{"compound": "tetragonal Fe₆Co₂PtNi", "space_group": "P4mm", "system": "manganese on the iron site (Mn_Fe) (next to 4 Fe and 4 Ni), 16.7% Mn", "method": "DFT-PBEsol", "near-Fermi-level density of states (DOS, window half-width ≈ 0.4 eV) [states/eV per atom]": 0.946, "spin polarization ratio near the Fermi energy [%]": -25.96, "cell spin magnetic moment [μ_B]": 19.45, "highest spin magnetic moment among all atomic sites [μ_B]": 2.911}